Calculated properties

* Mg7NiSi4O16 [P-1]: DFT-HSE06 calculated energy band gap 5.6 eV